{"formula": "cubic BN", "case": "Ni interstitial defect (Ni(i)), charge state q = 0", "xc": "r²SCAN + T-matrix and Boltzmann transport", "remark": "this method missed its lab check; rough, as a distortion around the defect is nearly unstable", "lattice thermal conductivity at 300 K (1e17 defects/cm³) [W/(m K)]": 808, "lattice thermal conductivity at 300 K (1e18 defects/cm³) [W/(m K)]": 761, "lattice thermal conductivity at 300 K (1e19 defects/cm³) [W/(m K)]": 542, "lattice thermal conductivity at 300 K (1e20 defects/cm³) [W/(m K)]": 184}
{"formula": "hydroxylated α-Al2O3(0001), with 15.3 bridging OH per nm²", "case": "In atom (bonded to 3 C, and to O of the surface) of intact adsorbed InMe3, coverage 0.73 per nm²", "xc": "PBEsol ΔSCF on r²SCAN+rVV10 geometries", "remark": "not checked against measurements", "core-level In 3d5/2 binding-energy shift (relative to In bonded to 3 C in gaseous InMe3) [eV]": -2.06}
{"formula": "Ru", "sg": "Fm-3m", "case": "Ca on Ru's site at the intrinsic stacking fault on (111), relative to its site in the bulk", "xc": "RPBE on rescaled r²SCAN geometries (VASP)", "remark": "not checked against measurements; the reference site may not be converged", "site energy (1.1 Å from the fault's middle, in hexagonal stacking) [eV]": 0.822, "site energy (3.2 Å from the fault's middle, in cubic stacking) [eV]": 0.174, "site energy (5.4 Å from the fault's middle, in cubic stacking) [eV]": -0.121}
{"formula": "gaseous GeHFCl⁺", "case": "singlet, cation of: chlorofluorogermyl radical", "xc": "ωB97X-D3(BJ)", "zero-point energy [eV]": 0.312}